{"compound": "gaseous Ru(Me-amd)2(CO)", "system": "name: carbonylbis(N,N'-dimethylacetamidinato)ruthenium", "method": "G0W0@ωB97X-D3(BJ)//ωB97X-D3(BJ)", "remark": "not checked against measurements", "binding energy of occupied level 25, counted from the highest, with levels of like energy grouped [eV]": 23.6, "binding energy of occupied level 26, counted from the highest, with levels of like energy grouped [eV]": 26.1, "binding energy of occupied level 27, counted from the highest, with levels of like energy grouped [eV]": 28.7, "binding energy of occupied level 28, counted from the highest, with levels of like energy grouped [eV]": 32.8}
{"compound": "gaseous TeH(NEtMe)", "system": "name: (ethylmethylamido)hydridotellurium", "method": "binary-encounter-Bethe (BEB) theory on G0W0 levels//ωB97X-D3(BJ)", "remark": "not checked against measurements", "total electron-impact ionization cross section at 10 eV [Å²]": 0.768, "total electron-impact ionization cross section at 12 eV [Å²]": 1.81, "total electron-impact ionization cross section at 15 eV [Å²]": 3.91, "total electron-impact ionization cross section at 20 eV [Å²]": 7.85, "total electron-impact ionization cross section at 30 eV [Å²]": 13.2, "total electron-impact ionization cross section at 50 eV [Å²]": 17.0}
{"compound": "Si dangling bond (backed by three N) with the Si replaced by Sb, near the interface of Si3N4 on the polar faces of GaN", "system": "5.1 Å into the amorphous Si3N4 from interface 2, the N face, (000-1), of GaN against Si3N4", "method": "HSE", "remark": "one site in one model", "M_tot (spin) for charge state -2 [μ_B]": 0.00, "length of the shortest bond formed by the Sb atom, with N, charge state -2 [Å]": 2.105, "IAO charge of the Sb atom, charge state -2 [e]": 0.61}
{"compound": "4H-silicon carbide", "space_group": "P63mc, hexagonal", "system": "complex formed by a fluorine interstitial and a carbon-on-silicon antisite defect, on the hexagonal site of Si, net spin 0 μB at charge +1 and 1 μB at charge 0", "method": "HSE", "remark": "one charge is never the lowest (negative U)", "charge-state transition level (+1/0) referenced to the VBM [eV]": 1.87, "charge-state transition level (+1/0) under the CBM [eV]": 1.27}
{"compound": "polar orthorhombic (Pca21) Hf0.5Zr0.5O2 with Ca on 6.25% of the cation sites and compensating vacancies on 3.12% of the O sites", "system": "clamped to the polar phase's (001) plane at +2% biaxial strain, in its own lowest orientation, one quasi-random Hf15Zr15Ca2O62 cell", "method": "r2SCAN+rVV10", "remark": "not checked against measurements", "minimum pseudocubic lattice parameter [Å]": 4.994, "bpc (apc ≤ bpc ≤ cpc) [Å]": 5.146, "longest pseudocubic lattice parameter [Å]": 5.362}
{"compound": "SiHCl2 adsorbed on Ru/Si-terminated CsCl-type RuSi(110) precovered with 2.1 tmm per nm²", "system": "0.97 nm² cell, tmm: trimethylenemethane", "method": "r2SCAN+rVV10//rev-vdW-DF2", "remark": "the same calculation in rev-vdW-DF2 missed its lab check on clean surfaces", "formation energy relative to HCl(g), SiH4(g) and H2(g) [eV]": -3.30, "E_ads − E_ads(clean surface), positive if weaker [eV]": -0.02}
{"compound": "reaction Si3H8* → SiH3SiHSiH3* + H* on Si-terminated PtSi(011) (axes b < a < c) precovered with 4.4 PF3 per nm²", "system": "1.58 nm² cell", "method": "harmonic transition-state theory on r2SCAN+rVV10//rev-vdW-DF2", "remark": "the same calculation in rev-vdW-DF2 missed its lab check on clean surfaces' barriers; the layer has a lower arrangement that the search missed; the search may have missed a lower arrangement of the layer; may be too fast, as any rise to the separated fragments isn't counted", "log₁₀ of the forward rate constant kf (s⁻¹) at 200 °C": 10.5, "log₁₀ of the forward rate constant kf (s⁻¹) at 300 °C": 10.6, "log₁₀ of the forward rate constant kf (s⁻¹) at 400 °C": 10.6, "decadic logarithm of the reactive sticking coefficient at 300 °C in the absence of blocking by the layer": -2.1}
{"compound": "surface reaction AlI3(ads) → AlI2(ads) + I(ads) on Al/Co-terminated CoAl(110) initially covered with CO at 6.6 per nm²", "system": "0.91 nm² cell", "method": "harmonic transition-state theory on rev-vdW-DF2", "remark": "this method missed its lab check on clean surfaces' barriers; the saddle has no imaginary mode on a rigid slab; the layer rearranges into a higher form than its reference, and a lower one may exist; may be too fast, as any rise to the separated fragments isn't counted", "log₁₀ of the forward rate constant kf (s⁻¹) at 200 °C": 6.5, "log₁₀ of the forward rate constant kf (s⁻¹) at 300 °C": 7.5, "log₁₀ of the forward rate constant kf (s⁻¹) at 400 °C": 8.1, "decadic logarithm of the reactive sticking coefficient at 300 °C in the absence of blocking by the layer": 0.0}
{"compound": "otherwise H-covered Ge(001)-2×1", "system": "reaction GeH3SiH3(g) → GeH3* + SiH3* (dissociative adsorption) at the two atoms of one dimer (bare Ge and bare Ge), 2.56 nm² cell", "method": "RPBE//r2SCAN+rVV10", "remark": "not checked against measurements", "pre-reaction adsorption energy, negative when bound [eV]": 0.24, "ΔE_rxn from the separated reactants to the product [eV]": -1.20}
{"compound": "TiSi (titanium monosilicide)", "space_group": "Pnma, orthorhombic", "system": "random distribution of interstitial carbon, 6.2 per 100 lattice sites", "method": "GGA-PBEsol", "remark": "the interstitials may not be on their most stable site", "ρ [g/cm^3]": 4.32, "ΔV/V0 vs. the defect-free crystal with equal site count (uncertainty ≥ 0.5 percentage points) [%]": 2.6}
{"compound": "reaction HfCpNCl2* → HfCpNCl* + Cl* on Hf/N-terminated HfN(100)", "method": "r2SCAN+rVV10//rev-vdW-DF2", "remark": "the same calculation in rev-vdW-DF2 missed its lab check", "activation energy (Ea) relative to the adsorbed reactant state [eV]": 0.09}
{"compound": "amorphous multicomponent oxide with In, Ga and Zn cations in a mole ratio of 1:4:1", "system": "O atom (bonded to 3 Ga at 1.86 to 2.07 Å), defect-free, quenched sample 4", "method": "r2SCAN with semicore states", "remark": "such values missed their lab check; a learned potential made the glass", "C_Q(¹⁷O) [MHz]": 5.70}
{"compound": "polar o-HfO2 with 6.25% of the cations replaced by Ti", "system": "clamped to the polar phase's (111) plane at -2% biaxial strain, in its own lowest orientation, one quasi-random Hf30Ti2O64 cell", "method": "LDA", "remark": "not checked against measurements", "energy relative to the polar o-phase (Pca2_1) film [meV per formula unit]": -0.4}
{"compound": "otherwise clean silicon (001) surface with (2×1) terraces separated by rebonded SB steps", "system": "reaction GeH3* → GeH2* + H* (decomposition of an adsorbed fragment; the group's H moves to a surface Si atom that is two bonds from its site, and its Ge atom bonds to a surface Si atom that is bonded to its site) at two neighbouring rebonded atoms at a step's foot (Si-GeH3 and Si-H), 4.73 nm² cell", "method": "rev-vdW-DF2//r2SCAN+rVV10", "remark": "not checked against measurements; a bare dimer is flat rather than buckled in some state; a structure isn't fully relaxed; its electronic state is in doubt; the steps were kept buckled, though a level form with spins is lower in some methods", "ΔE to the best-site product found [eV]": -0.06}
{"compound": "the gas-phase dissociative electron attachment e⁻ + SeMe(OSiMe3) → SeMe⁻ + OSiMe3", "method": "r2SCAN-D4//ωB97X-D3(BJ)", "remark": "not checked against measurements", "thermodynamic threshold energy at 0 K [eV]": 0.96}
{"compound": "vacant O site in amorphous In–W oxide (In:W = 5:1)", "method": "DD-PBE0", "remark": "a learned potential made the glass; not checked against measurements; only 12 of 24 sites gave a value; in r2SCAN it would probably ionise first at most sites; a larger cell would probably lower r2SCAN's barrier at some sites", "σ of the lowest one-hop vacancy barrier over sites, charge 0 [eV]": 0.76}